Calculated properties

formula; system; theory; remark; (+4/+1) charge transition level above the VBM of amorphous InGaZn4O7 [eV]
interstitial Ag near the interface of amorphous HfO2 on amorphous InGaZn4O7; 3.7 Å into the amorphous InGaZn4O7 from interface 2, bonded to 4 O at charge +5, bonded to 3 O + 3 Zn at charge +1; HSE; "one site in one model; a metastable level; includes a wider rearrangement of the stack; the defect moves or rebonds away from this site; its depth differs with its charge"; 1.01